Calculated properties

Task: estimate the r2SCAN meta-GGA result for a neutral Sb-on-Ga antisite (site 1 of 3) in InGa3Al2Sb6 (C2) (36-atom cell, from the pure elements).
Answer: ΔEf 1.94 eV

Task: estimate the HSE06 hybrid DFT result for the (311) surface of Si (H-passivated thin film, t = 13.1 Å).
Answer: CBM depth below vacuum 3.59 eV